First-principles data

Compound	Space group	Theory	Heat of formation [eV per atom]
KCuTe	P6_3/mmc	r²SCAN+rVV10	-0.69
InZr2N2	P4/nmm	HSEsol	-1.47